Crystal, Case, Method, Remark, Result
dissociation step *CH2CCO → *CH2C + *CO on the (111) facet of Rh, -, harmonic transition-state theory on rev-vdW-DF2, this method missed its lab check on barriers, "log10 of the forward rate constant in s⁻¹ (200 °C) 11.6; log10 of the forward rate constant in s⁻¹ (300 °C) 11.9; log10 of the forward rate constant in s⁻¹ (400 °C) 12.1; log10 of the backward rate constant in s⁻¹ (300 °C, per site at unit coverages) 1.0; log10 of the reaction probability per collision from the gas (300 °C) 0.0"
gas-phase release of a singly charged chlorine cation from B2Cl4⁺ to form BCl2BCl, parent molecule: diboron tetrachloride, ωB97M-V//ωB97X-D3(BJ), not checked against measurements, dissociation energy at 0 K 7.80 eV
acid-mediated (H3O⁺) hydrolytic rupture of the Ge–O bond in the oxidized-SiGe model compound Ge(OH)3-OSiH3 in water, "microsolvated by 3 extra waters, 1 mol/L etchant, associative route", LC-ωPBE-D3(BJ)/SMD//B3LYP-D4, "this method missed its lab check; probably too high, as the hydronium must stay beside the bond", "Gibbs energy barrier at 25 °C (largest rise from the reactants or any minimum reached first) 65.0 kJ/mol; log10 of the Eyring rate per bond in s⁻¹ (25 °C, 1 mol/L of etchant) 1.4"
bare Ru(0001), "reaction HfCl4 → HfCl3* + Cl* at a full inhibitor layer of pivalic acid (bound by tBuCOOH → C5H9O2* + ½ H2; 3.8 per nm²), 1.57 nm² cell, gas at 10 Pa", transition-state theory on optB88-vdW//r2SCAN+rVV10, "not checked against measurements; from a constrained structure, not a true saddle; the top may be a constrained point on the way into the layer; with estimated vibrations", "log10 of the net rate per site in s⁻¹, ignoring competing reactions (150 °C) 0.7; log10 of the net rate per site in s⁻¹, ignoring competing reactions (250 °C) -1.9; log10 of the net rate per site in s⁻¹, ignoring competing reactions (350 °C) -3.7"
"m-HfO2 (111) slab in vacuum (P21/c, 2 cation layers)", H2O uptake: 4 per 49 Å² per face, r2SCAN+rVV10, not checked against measurements, "effective coordination number in cation layer 1 (counted from the surface, mean of both faces) 6.6"
the gas-phase dissociative ionization e⁻ + LaCl2(SMe) → LaCl(SMe) + Cl⁺ + 2 e⁻, -, r2SCAN-D4//ωB97X-D3(BJ), not checked against measurements, thermochemical threshold energy at 0 K 18.34 eV
a 5-atom Ru cluster on bare AlN(10-10), unreacted with the surface, r2SCAN+rVV10, "this method missed its lab check; a larger cell may hold a lower, longer shape", energy of the heaped or upright form less the flat-lying form 0.22 eV
wurtzite GaN with 16.7% B on the cation sublattice, "(0001) epitaxial film, 0% biaxial strain, alloy modeled by one Ga40B8N48 SQS", PBEsol, not checked against measurements, longitudinal sound speed along c at open circuit 7.72 km/s
Al(CH3)F2* → Al(CH3)F* + F* on Mo(110), -, optB88-vdW//rev-vdW-DF2, this method puts whole depositions too far uphill, reaction energy (each species adsorbed separately) 0.52 eV
gas-phase reaction Ru(CO)5 → Ru(CO)4 + CO, -, ωB97M-V//PBE0-D3(BJ), this method missed its lab check, bond dissociation enthalpy at 298 K 127.0 kJ/mol; Gibbs energy of reaction at 298 K and 1 bar 78 kJ/mol; Gibbs energy of reaction at 500 K and 1 bar 44 kJ/mol; Gibbs energy of reaction at 700 K and 1 bar 11 kJ/mol
rock salt magnesia, "Nb on the Mg site, uncharged, 3 unpaired e⁻", HSE06, -, on-site force constant of Nb (in any direction) 23.6 eV/Å²
the reaction CH3CH2C* → CH3CHC* + H* on Ni/Si-terminated NiSi(010) (axes b < a < c), -, RPBE//rev-vdW-DF2, -, activation barrier from the adsorbed reactant 0.75 eV
normal spinel magnesium aluminum oxide, Fe on the Al site, HSE06, this method missed its lab check on levels, zero phonon line (hole capture at charge -1) 4.29 eV; relaxation energy (hole capture at charge -1) 1.18 eV; mean phonon energy (hole capture at charge -1) 77 meV; lower bound on the Huang Rhys factor (hole capture at charge -1) 15.3; classical barrier to nonradiative capture (hole capture at charge -1) 2.05 eV; emission peak if radiative (hole capture at charge -1) 3.11 eV
decomposition of the SiCl adsorbate to Cl and Si adatoms on tungsten (110), -, r2SCAN+rVV10//rev-vdW-DF2, not checked against measurements, reaction energy (each species adsorbed separately) -0.77 eV
gaseous TiI, -, ωB97M-V//PBE0-D3(BJ), -, energy of the broken-symmetry doublet relative to the quartet 33.7 kJ/mol
the reaction Al(acac)(CH3)2* → Al(CH3)2* + acac* on Al/Rh-terminated RhAl(110), acac: acetylacetonate, harmonic transition-state theory on optB88-vdW//rev-vdW-DF2, "the same calculation in rev-vdW-DF2 missed its lab check on barriers; only an estimate, as no saddle converged", "log10 of the forward rate constant in s⁻¹ (200 °C) 2.8; log10 of the forward rate constant in s⁻¹ (300 °C) 5.0; log10 of the forward rate constant in s⁻¹ (400 °C) 6.6; log10 of the backward rate constant in s⁻¹ (300 °C, per site at unit coverages) 10.9; log10 of the reaction probability per collision from the gas (300 °C) -2.8"